Crystal	Symmetry	System	Functional	Result
W2C	P-31m	N migration by the interstitial mechanism, at rest N takes a site of C and pushes that atom out, at the highest saddle for diffusion in three dimensions, N next to 6 W and 1 C, host C displaced off the lattice sites	r²SCAN	lowest of the three local vibrational mode energies of N (host atoms fixed) 58 meV; N vibrational energy ħω (middle of three modes, frozen host lattice) 65 meV; vibrational quantum hν of N in a rigid host (stiffest of three modes) 65 meV
CoSi	P213	N migration by the interstitial mechanism, at the highest saddle for diffusion in three dimensions, N next to 3 Si and 3 Co	r²SCAN	ħω of N (softer of two modes perpendicular to the path, fixed host) 67 meV; higher vibrational energy ħω of N perpendicular to the migration path (host atoms fixed) 75 meV